Computed values

[RPBE + defect scattering theory] cobalt monosilicide (P2₁3) (remark: not checked against measurements; only the initial slope, as a whole at.% may add far less; the functionals differ widely): Δρ0 per at.% excess Co, Co_Si antisite-compensated, dilute limit = 165 μΩ cm